DFT results

We ran r²SCAN+rVV10 on a single F adatom on Rh(100) (remark: the program warned about an electronic state) and found that its distance to the nearest Rh atom (at its lowest site) is 2.08 Å, its height above the clean surface's outermost atom (at its lowest site) is 1.60 Å, its Bader charge (at its lowest site) is -0.64 e and its magnitude of its Hirshfeld spin moment (at its lowest site) is 0.00 μB.